{"formula": "tungstenite (tungsten disulfide)", "sg": "P63/mmc", "case": "H-vacancy pair (H_i–V_S), C_3v-symmetric center with charge +1, 2H host at measured lattice parameters", "xc": "hybrid DFT (HSE06)", "mean separation of the defect's hydrogen atom from 3 neighbouring tungsten atoms [Å]": 2.046}
{"formula": "2H-WSe2", "sg": "P63/mmc", "case": "interstitial H, 2H polytype, at the measured lattice, charge +1, D3h symmetry", "xc": "DFT (PBEsol)", "mean separation of the defect's hydrogen atom from 3 neighbouring tungsten atoms [Å]": 1.913}